DFT results

* O6ScTeY (space group P-31c): DFT-r2SCAN u_rms,∥c(O, 298 K) 0.082 angstrom, u_rms,⊥c(O, 298 K) 0.077 angstrom
* BiFO3Te (space group Pca21): DFT-r2SCAN (remark: without LO-TO splitting) highest phonon wavenumber at q = 0 (without LO–TO splitting) 741 cm⁻¹
* In2P4SnZn (space group I-42m): r2SCAN with spin–orbit coupling electrical conductivity per relaxation time σ/τ of the undoped material at 600 K 0.00014 ×10¹⁸ per Ω m s, electrical conductivity per relaxation time σ/τ of the undoped material at 900 K 0.0081 ×10¹⁸ per Ω m s
* Cs2Cu3F12Zr (space group R-3m): DFT-r2SCAN linear strain along a (%) per 1% increase in volume 0.24, percent expansion of the c axis for 1% volume expansion 0.51